Simulation summary

1. Sn6Se5 [C2/m], (10-1) surface: r²SCAN+rVV10 surface energy 0.2 J/m2
2. Ti6AuIn [Pm-3], (110) surface: PBEsol surface energy 2.3 J/m2
3. TlBrCl [Fmm2], (120) surface: r2SCAN surface energy 0.1 J/m2
4. Sc4RhIn [F-43m], (100) surface: PBEsol surface energy 1.5 J/m2
5. TaWB [P4/mbm], (110) surface: r2SCAN surface energy 3.7 J/m2
6. cubic antiperovskite Ca3PN, (110) surface, another cut: r2SCAN (remark: may be polar) surface energy 1.8 J/m2
7. CaPr2Sn2 [P4/mbm], (100) surface: r2SCAN surface energy 1.0 J/m2
8. scandium disilicide [Cmmm], (131) surface: r2SCAN surface energy 0.8 J/m2